## α-cristobalite SiO2(101) with 4.9 single Si-OH groups per nm², reaction O-Si(OEt)3* + H2O → O-Si(OH)(OEt)2* + EtOH (co-reactant's ligand exchange; following O-H* + Si(OEt)4 → O-Si(OEt)3* + EtOH; the grafted Si is bonded to one O of the surface), 1.63 nm² surface cell
transition-state theory on r2SCAN+rVV10 results
remark: this method missed its lab check on barriers; a higher saddle may lie on the way
log10(rate/s⁻¹) per free site from the gas at 1 Torr, 100 °C: -5.4
log10(rate/s⁻¹) per free site from the gas at 1 Torr, 200 °C: -4.1
log10(rate/s⁻¹) per free site from the gas at 1 Torr, 300 °C: -3.3
log10(rate/s⁻¹) per free site from the gas at 1 Torr, 400 °C: -2.8
log10[k(100 °C)/s⁻¹], starting from the adsorbed state: -3.6
log10[k(200 °C)/s⁻¹], starting from the adsorbed state: -0.5